Computed values

[HSE06 hybrid DFT] sodium silver chloride (NaAg₂Cl₃) (space group I4/mmm), bromine-for-chlorine substitution (next to 5 Ag and 1 Na), 1 in every 15 substituted: substitution energy = 0.20 eV
[MACE-MPA-0 (machine-learned potential)] Ba2RhCu2 (space group R-3m), Zn substituting for Cu, 1 in 14: substitution energy = -0.49 eV
[r2SCAN meta-GGA] Mn2Ru2Rh2SiGe (space group P-4m2): net moment = 1.02 μB/atom
[r2SCAN+rVV10] thortveitite-type scandium digermanate (space group C2/m), cobalt-for-germanium substitution, 1 in every 8 substituted: substitution energy = 3.41 eV